{"compound": "Fe2O(PO4)", "space_group": "I4_1/amd", "method": "r2SCAN+U", "formation energy [eV/atom]": -2.07}
{"compound": "trigonal GST-225", "measured": "formation enthalpy = -96.16 kJ/mol (layered tetradymite-like, 298 K, silver-saturated, extrapolated from 455-505 K, EMF of galvanic cells)", "method": "r2SCAN+D4", "formation energy [eV/atom]": -0.08}
{"compound": "Si2O3NH", "space_group": "P2_1", "method": "r2SCAN+rVV10", "formation energy [eV/atom]": -2.25}
{"compound": "MnBe4Al", "space_group": "F-43m", "method": "DFT (r2SCAN)", "maximum atomic magnetic moment μ_max [Bohr magnetons]": 2.87, "magnetization [T]": 0.00, "absolute spin polarisation at the Fermi level [%]": 0.00, "energy by which FM order is favored over the best competing order [meV per magnetic atom]": -159}
{"compound": "Cs2NaInBi2", "space_group": "Ibam", "method": "DFT (r2SCAN)", "formation energy [eV/atom]": -0.57}
{"compound": "SrInO2(NO2)", "space_group": "P1", "method": "DFT (r2SCAN)", "V/N [Å^3/atom]": 16.0}
{"compound": "MgTi4V7O16", "space_group": "R-3m", "system": "(0001) surface", "method": "r2SCAN+U", "surface energy per unit area [J m⁻²]": 1.77}
{"compound": "Co2CuGe3", "space_group": "Cmmm", "method": "DFT (r2SCAN)", "V/N [Å^3/atom]": 14.0}
{"compound": "InAlO3", "space_group": "P6_3/mmc", "method": "hybrid DFT (HSE06)", "calculated VBM–CBM gap [eV]": 4.11}
{"compound": "W2MoO7", "space_group": "P2_1", "method": "DFT (r2SCAN)", "formation energy [eV/atom]": -2.18}
{"compound": "Sc6MnNi", "space_group": "Fm-3m", "method": "DFT (r2SCAN)", "formation energy [eV/atom]": 0.05}
{"compound": "Hf3In2Ga", "space_group": "Cmcm", "method": "DFT (r2SCAN)", "calculated VBM–CBM gap [eV]": 0.00}
{"compound": "CuSiO3", "space_group": "P-62m", "method": "r2SCAN+U+rVV10", "remark": "the magnetic order is undecided", "maximum atomic magnetic moment μ_max [Bohr magnetons]": 0.74, "magnetization [T]": 0.06, "energy by which FM order is favored over the best competing order [meV per magnetic atom]": -1}
{"compound": "Ba2NiGe2P5", "space_group": "P1", "method": "DFT (r2SCAN)", "mass per unit volume [g/cm3]": 4.47, "E_compound − E_competing phases [meV atom⁻¹]": 79, "energy of cohesion [eV/atom]": 3.99, "DOS at EF [per eV per atom]": 0.26}
{"compound": "Ge2O3", "space_group": "P2_1/c", "method": "r2SCAN+U", "formation energy [eV/atom]": -1.68}
{"compound": "ScZr4Ti3Fe16", "space_group": "R3m", "method": "DFT (r2SCAN)", "net magnetization [μB/atom]": 1.15}
{"compound": "In3CrO6", "space_group": "R-3", "method": "r2SCAN+U", "remark": "the magnetic order is undecided", "net magnetization [μB/atom]": 0.00}
{"compound": "NiRh2O4 (nickel rhodite)", "space_group": "I4_1md", "method": "r2SCAN+U", "modulus of elasticity in shear [GPa]": 51, "E [GPa]": 140}
{"compound": "Lu2In3P5", "space_group": "Pm", "method": "r2SCAN+rVV10", "calculated VBM–CBM gap [eV]": 0.00}
{"compound": "In2SiS5", "space_group": "P2_1", "method": "r2SCAN+rVV10", "mass per unit volume [g/cm3]": 3.63, "E_compound − E_competing phases [meV atom⁻¹]": 45, "energy of cohesion [eV/atom]": 3.91}
{"compound": "Al2O2(CO3)", "space_group": "P2_1/c", "method": "r2SCAN+rVV10", "V/N [Å^3/atom]": 10.2}
{"compound": "MgZnTe2", "space_group": "Pna21", "method": "hybrid DFT (HSE06)", "V/N [Å^3/atom]": 31.4}
{"compound": "RuTaO5", "space_group": "P2/m", "method": "r2SCAN+rVV10", "net magnetization [μB/atom]": 0.00}
{"compound": "spinel MnSc2S4", "method": "DFT (r2SCAN)", "net magnetization [μB/atom]": 0.00}